First-principles data

Calculations on hexagonal BN (+3% biaxial strain in the (0001) plane, other dimensions held) with rev-vdW-DF2 yield a strain energy of 49.79 meV/atom and an average in-plane stress (tensile positive) of 27.79 GPa. With r2SCAN, we obtain for ordered CuIn0.75Al0.25O2 (P2/m) (+0.5% uniaxial strain along [001]) a strain energy of 0.188 meV/atom and a uniaxial normal stress (compression negative) of 1.251 GPa. With PET-MAD-S 1.6 (machine-learned potential), we obtain for Pb3CdSeTe3 (Amm2) (+3.6% shear strain between [010] and [100]) a strain energy of 1.504 meV/atom and a shear stress σs of 0.405 GPa. Calculations on LiBiO2 (P4mm) (+4.5% biaxial strain in the (100) plane) with vdW-DF2 (remark: doubtful: the cell's symmetry or starting geometry may have kept it from a lower structure) yield a strain energy of -1.510 meV/atom and an average in-plane stress (tensile positive) of -0.028 GPa. Calculations on H2TeO4 (P212121) (-1.5% biaxial strain in the (001) plane) with r2SCAN+D3(BJ) yield a strain energy of 1.148 meV/atom and an average in-plane stress (tensile positive) of -0.851 GPa. With SevenNet-l3i5 (machine-learned potential), we obtain for LaNiAl2 (Cmmm) (+1.5% biaxial strain in the (001) plane, other dimensions held) a strain energy of 5.112 meV/atom and an average in-plane stress (tensile positive) of 2.611 GPa. Calculations on LiSbS2 (C2/c) (+1.6% uniaxial strain along [010]) with SevenNet-0 (machine-learned potential) yield a strain energy of 0.763 meV/atom and a uniaxial normal stress (compression negative) of 0.453 GPa. Calculations on TiRuIrAl (P4mm) (+3.6% biaxial strain in the (110) plane) with PBE yield a strain energy of 43.14 meV/atom and an average in-plane stress (tensile positive) of 12.56 GPa. Calculations on CuPt-ordered Ga0.5Al0.5As (R3m) (-1.5% uniaxial strain along [0001]) with GFN1-xTB (tight binding) yield a strain energy of 1.504 meV/atom and a uniaxial normal stress (compression negative) of -1.416 GPa. Calculations on polarite (BiPd) (+1% biaxial strain in the (001) plane) with PBE (remark: doubtful) yield a strain energy of 1.329 meV/atom. With MEAM (force field), we obtain for Ti3Ni3Al2 (Pm) (+2% biaxial strain in the (001) plane, other dimensions held) a strain energy of 10.55 meV/atom and an average in-plane stress (tensile positive) of 5.832 GPa. With AIREBO (force field), we obtain for lonsdaleite (C) (P63/mmc) (-4.5% biaxial strain in the (10-10) plane, other dimensions held) a strain energy of 110.7 meV/atom and an average in-plane stress (tensile positive) of -78.33 GPa. Calculations on RbCuAlN2 (P-4m2) (+0.5% biaxial strain in the (001) plane) with MACE-MPA-0 (machine-learned potential) yield a strain energy of 0.282 meV/atom and an average in-plane stress (tensile positive) of 0.533 GPa. Calculations on Cs2SeBr6 (Fm-3m) (-2.4% uniaxial strain along [111]) with PBEsol yield a strain energy of 1.372 meV/atom and a uniaxial normal stress (compression negative) of -0.526 GPa. With PET-OMat-S+D3(BJ) (machine-learned potential), we obtain for beta-Ge3N4 (-2.25% uniaxial strain along [1-100]) a strain energy of 4.065 meV/atom and a uniaxial normal stress (compression negative) of -4.535 GPa. Calculations on zinc blende InP (F-43m) (+1.5% uniaxial strain along [110]) with Vashishta (force field) yield a strain energy of 1.445 meV/atom and a uniaxial normal stress (compression negative) of 1.217 GPa. Calculations on HfTi2SiO8 (C2/m) (+2% biaxial strain in the (001) plane) with MACE-MPA-0 (machine-learned potential) yield a strain energy of 8.868 meV/atom and an average in-plane stress (tensile positive) of 6.817 GPa. Calculations on Au2CuSn3 (P63/mmc) (-0.75% biaxial strain in the (0001) plane) with PET-MAD-S 1.6 (machine-learned potential) yield a strain energy of 1.064 meV/atom and an average in-plane stress (tensile positive) of -1.054 GPa. Calculations on HgBa2Ca2Cu3O8 (P4/mmm) (+1.5% biaxial strain in the (100) plane) with CHGNet 0.3.0 (machine-learned potential) yield a strain energy of 2.384 meV/atom and an average in-plane stress (tensile positive) of 1.573 GPa. With SevenNet-l3i5 (machine-learned potential), we obtain for BiRuO3 (R3c) (+1.5% uniaxial strain along [0001]) a strain energy of 0.543 meV/atom and a uniaxial normal stress (compression negative) of 0.895 GPa. Calculations on MgHfTiO5 (Amm2) (-3% biaxial strain in the (100) plane, other dimensions held) with PBEsol yield a strain energy of 31.46 meV/atom and an average in-plane stress (tensile positive) of -14.73 GPa. Calculations on ordered Ge0.5Si0.5O2 (Pmn21) (+2.4% biaxial strain in the (001) plane, other dimensions held) with rigid-ion Morse (force field) yield a strain energy of 21.70 meV/atom and an average in-plane stress (tensile positive) of 15.49 GPa. Calculations on Sn2GeSeTe2 (P-3m1) (+1.2% shear strain between [0001] and [1-100]) with PBE yield a strain energy of 0.627 meV/atom and a shear stress σs of 0.575 GPa. With PBE, we obtain for NbP (I41md) (+1.6% biaxial strain in the (001) plane) a strain energy of 8.724 meV/atom and an average in-plane stress (tensile positive) of 5.701 GPa. Calculations on willemite-II Si3N4 (I-43d) (+2% uniaxial strain along [111], other dimensions held) with GFN1-xTB (tight binding) yield a strain energy of 4.950 meV/atom and a uniaxial normal stress (compression negative) of 7.487 GPa. With rigid-ion Morse (force field), we obtain for Sc2O3 (R-3c) (-3% uniaxial strain along [1-100], other dimensions held) a strain energy of 11.77 meV/atom and a uniaxial normal stress (compression negative) of -10.99 GPa. With PBEsol, we obtain for KLaHfTiO6 (Pmm2) (+1.2% biaxial strain in the (100) plane) a strain energy of 3.141 meV/atom and an average in-plane stress (tensile positive) of 3.437 GPa. With PBEsol, we obtain for MgZnNF (P-6m2) (-3% biaxial strain in the (0001) plane) a strain energy of 21.11 meV/atom and an average in-plane stress (tensile positive) of -9.917 GPa. Calculations on Co2AuCu3Sn6 (P312) (+2.4% uniaxial strain along [11-20]) with MACE-MPA-0 (machine-learned potential) yield a strain energy of 2.449 meV/atom and a uniaxial normal stress (compression negative) of 1.694 GPa. Calculations on ScInAlN3 (P3m1) (-1% biaxial strain in the (0001) plane) with PET-OMAD-S (machine-learned potential) yield a strain energy of 3.281 meV/atom and an average in-plane stress (tensile positive) of -5.055 GPa. With rigid-ion Morse (force field), we obtain for LiCuO (I4/mmm) (+1.12% shear strain between [110] and [001]) a strain energy of -0.018 meV/atom and a shear stress σs of -0.044 GPa. With PBEsol, we obtain for Ni2AsBr (P-4m2) (+2.4% uniaxial strain along [100]) a strain energy of 2.369 meV/atom and a uniaxial normal stress (compression negative) of 1.782 GPa.